Calculated properties

compound  symmetry  theory  volume [Å³ per atom]
ordered Hf0.5Zr0.5C  No. 123  PBEsol  12.5